Formula  Space group  Case  Theory  Remark  Result
SrGeF6  R-3m  -  PBEsol+U  -  C13 38.20 GPa; C33 137.4 GPa; C44 25.50 GPa; Poisson's ratio νH in the Hill approximation 0.355; polycrystalline longitudinal elastic wave velocity vl 4.407 km/s; transverse sound velocity vt of the polycrystalline aggregate 2.091 km/s
Ti2TaIn  P4/mmm  -  HSE  -  density of states within about 0.2 eV of the Fermi energy 0.601 states/eV per atom; mean carrier speed at the Fermi energy 4.538 10⁵ m/s
Ga3PSb2  Imm2  using the In3PSb2 cell parameters  HSE  -  calculated band gap Eg 0.00 eV
ordered Cd0.5Hg0.5S0.5Te0.5  Pmm2  -  SOGGA  -  frequency of the lowest Γ-point optical mode (negative values denote imaginary frequencies) 13.02 cm-1
ordered MgS0.2Te0.8  R3m  -  r²SCAN  -  calculated band gap Eg 2.49 eV
ScSb2  I4/mcm  -  r²SCAN  -  atomic volume 25.0 Å3/atom
HfTiBS  R3m  -  GGA-PBEsol  without LO-TO splitting  ω_max(Γ) 588 cm-1
Sc3TaO  Pm-3m  -  DFT-LDA  -  frequency of the lowest Γ-point optical mode (negative values denote imaginary frequencies) 123.8 cm-1